(311)-oriented β-magnesium silicide surface, 22.9 Å film
functional: rSCAN
CBM depth below vacuum: 3.71 eV

(10-10)-oriented Pb4 S2 Se1 Te1 surface [No. 166], 5.0 Å film
functional: r²SCAN+rVV10
CBM depth below vacuum: 3.84 eV

BiAlO3, (001) film, about 10 Å thick (on the ordered crystal's own axes), with Ga for the outermost Bi
functional: DFT (LDA)
CBM depth below vacuum: 4.00 eV

(010)-oriented copper molybdate-III surface [No. 2], 4.8 Å film
functional: hybrid DFT (HSE06)
remark: not the ground state
CBM depth below vacuum: 5.24 eV

(10-11)-oriented Ce2 N2 Se1 surface [No. 164], 6.1 Å film
functional: DFT (r2SCAN)
CBM depth below vacuum: 1.79 eV

(010)-oriented Ag1 La1 S1 Sr1 Te2 surface [No. 63], 7.2 Å film
functional: r²SCAN+D3(BJ)-ATM
CBM depth below vacuum: 2.69 eV

Ge3SSeTe [Cm], (010) surface, 7.9 Å film
functional: DFT (r2SCAN)
CBM depth below vacuum: 4.03 eV

BaAl2S4, (100) film, about 8 Å thick (on the ordered crystal's own axes), with Se for the outermost S
functional: optB88-vdW
CBM depth below vacuum: 3.19 eV

(110)-oriented Ca1 P1 Zn1 surface [No. 12], 3.7 Å film
functional: BEEF-vdW
CBM depth below vacuum: 3.58 eV

(11-20)-oriented Al1 As1 In1 Sb1 surface [No. 156], 10.8 Å film
functional: HLE16
CBM depth below vacuum: 4.66 eV

NaGaO₂ (sodium gallate), (010) slab, about 7 Å thick
functional: hybrid DFT (HSE06)
CBM depth below vacuum: 2.86 eV

N2S3Cl2, Br substituting for S (site 3 of 3) in a sheet, 1 in 15
functional: SCAN+rVV10
remark: doubtful
CBM depth below vacuum: 5.03 eV